With r²SCAN+rVV10, we obtain for TlPuGe2Br8 (P-1) a formation energy per atom of -1.03 eV atom⁻¹.

Calculations on MnFe2Co3Sn6 (P2/m) with DFT (r2SCAN) yield a formation energy per atom of 0.04 eV atom⁻¹.

Calculations on Cs2Cu3CoF12 (P1) with r²SCAN+U yield a formation energy per atom of -2.22 eV atom⁻¹.

Calculations on ScRu2Ga (P4/mmm) with DFT (r2SCAN) yield a formation energy per atom of -0.51 eV atom⁻¹.

Calculations on Ca5MgGa4 (P4/mmm) with DFT (r2SCAN) yield a formation energy per atom of -0.40 eV atom⁻¹.

With DFT (r2SCAN), we obtain for Pd3InSb2 (Cmcm) a formation energy per atom of -0.49 eV atom⁻¹.

With DFT (r2SCAN), we obtain for Ba2PtAg3 (Fmmm) a formation energy per atom of -0.42 eV atom⁻¹.

Calculations on Au13Ga5 (Pm) with DFT (r2SCAN) yield a formation energy per atom of -0.07 eV atom⁻¹.

Calculations on KGeBrF2 (P21/m) with r²SCAN+rVV10 yield a formation energy per atom of -2.15 eV atom⁻¹.

Calculations on PbPmInBr6 (P-31c) with r²SCAN+rVV10 yield a formation energy per atom of -1.43 eV atom⁻¹.

With r²SCAN+rVV10, we obtain for Ba4AsNI2 (P2/m) a formation energy per atom of -1.47 eV atom⁻¹.

Calculations on Fe2Co5Ni (I4/mmm) with DFT (r2SCAN) yield a formation energy per atom of -0.03 eV atom⁻¹.

With r²SCAN+rVV10, we obtain for Si2HI (P21) a formation energy per atom of -0.09 eV atom⁻¹.

With r²SCAN+rVV10, we obtain for BaMnS2 (P4/nmm) a formation energy per atom of -1.79 eV atom⁻¹.

With DFT (r2SCAN), we obtain for V4W2C3As3 (C2/c) a formation energy per atom of -0.39 eV atom⁻¹.

Calculations on ErAgUS4 (Imma) with r²SCAN+rVV10 yield a formation energy per atom of -1.64 eV atom⁻¹.

With r²SCAN+rVV10, we obtain for Be(IO3)2 (C2/c) a formation energy per atom of -0.88 eV atom⁻¹.

Calculations on Rb2LiMnH6 (P-3m1) with DFT (r2SCAN) yield a formation energy per atom of -0.29 eV atom⁻¹.

With DFT (r2SCAN), we obtain for Y3RhO (Cmcm) a formation energy per atom of -1.62 eV atom⁻¹.

With DFT (r2SCAN), we obtain for Mn2TeSe2 (Immm) a formation energy per atom of -0.61 eV atom⁻¹.

With DFT (r2SCAN), we obtain for Ba2Pt2Ag (Immm) a formation energy per atom of -0.69 eV atom⁻¹.

With r²SCAN+U, we obtain for In2AlMoO6 (R3) a formation energy per atom of -2.24 eV atom⁻¹.

Calculations on Ac2CuUS6 (C2/m) with DFT (r2SCAN) yield a formation energy per atom of -1.83 eV atom⁻¹.

With r²SCAN+rVV10, we obtain for ordered Rb0.5Na0.5AgBr2 (I222) a formation energy per atom of -1.11 eV atom⁻¹.

With DFT (r2SCAN), we obtain for Li6MgPb2 (P-3m1) a formation energy per atom of -0.34 eV atom⁻¹.

With r²SCAN+U, we obtain for Pb2InNpCl8 (P2/m) a formation energy per atom of -1.61 eV atom⁻¹.

Calculations on La6Co3Ga (P21/m) with DFT (r2SCAN) yield a formation energy per atom of -0.05 eV atom⁻¹.

Calculations on V2Pd2Pt (Cmmm) with DFT (r2SCAN) yield a formation energy per atom of -0.37 eV atom⁻¹.

Calculations on MgRhAu2 (I4/mmm) with DFT (r2SCAN) yield a formation energy per atom of -0.28 eV atom⁻¹.

Calculations on KNbBr6 (C2/c) with r²SCAN+rVV10 yield a formation energy per atom of -1.26 eV atom⁻¹.

With r²SCAN+rVV10, we obtain for Y5BiTe4 (Immm) a formation energy per atom of -1.47 eV atom⁻¹.

With r²SCAN+rVV10, we obtain for La4BiTe3 (R-3m) a formation energy per atom of -1.72 eV atom⁻¹.